Computed values

Within transition-state theory on ωB97M-V//r²SCAN+rVV10, the reaction O-H* + Hf(NO3)4 → O-Hf(NO3)3* + HNO3 on amorphous SiO2 with 4.1 OH per nm² (1.45 nm² cell, gas at 10 Pa) (remark: r2SCAN+rVV10 missed its lab check on sticking probabilities; one patch of a glass that a learned potential made; the slab has a lower form) is found to have an Arrhenius activation energy referenced to the adsorbed state at 250 °C of 1.07 eV, a log10 k_fwd (k_fwd in s⁻¹, adsorbed reactant) at 250 °C of 4.2, a log10(k_rev/s⁻¹) at 250 °C of 8.6 and a log10 of the fraction of impinging molecules that react at 250 °C of -2.0.